DFT results

Formula	Case	Functional	Remark	Transition level above valence band of amorphous SiO2 (+1/0) [eV]	Transition level below conduction band of amorphous SiO2 (+1/0) [eV]
O vacancy near the interface of SiO2 on polar 4H-SiC surfaces	3.1 Å into the amorphous SiO2 from interface 1, the Si face, (0001), of 4H-SiC against SiO2, at a site bonded to 2 Si	hybrid DFT (HSE06)	one site in one model; a metastable level; this method missed its lab check	2.41	5.07